DFT results

compound; space group; functional; remark; result
MnSbO4; P2_1/c, No. 14; HSE06 hybrid DFT; -; computed electronic band gap 1.83 eV
Cu7V6O19; P-1; r2SCAN+U; -; computed electronic band gap 1.03 eV
K2Pd3S4; Fddd, No. 70; HSE06, on the structure from r2SCAN+rVV10; -; ion-clamped dielectric constant from the HSE06 hybrid functional 5.93
BaCdGa4O8; P-31m, No. 162; r2SCANh; -; cell volume per atom 13.3 Å3/atom
BeCdGe2Sb4(110) surface; I-4, No. 82; r2SCAN meta-GGA; perhaps lowered by a distortion; specific surface energy 0.60 J/m^2
pyrite-type ZnSe2(201) surface; Pa-3, No. 205; r2SCAN meta-GGA; -; specific surface energy 0.34 J/m^2
V2CAs; P63/mmc; r2SCAN meta-GGA; -; ρph(300 K) along the best-conducting direction (r2SCAN) 22.08 uOhm cm
Pr2NCl; P63/mmc; vdW-DF3-opt2; -; cell volume per atom 20.7 Å3/atom